Compound, Symmetry, System, Method, Result
PtTeCl₂, P2₁/m, "substitutional Sb on the Pt site, substitution level 1/8", rVV10, total spin moment per cell 1 μB; maximum local spin moment 0.181 μB
V-Mo-Mn compound V₆Mo₂Mn, C2/m, "(001)-oriented surface, 12.6 Å thick film", DFT (LDA), work function Φ 3.9 eV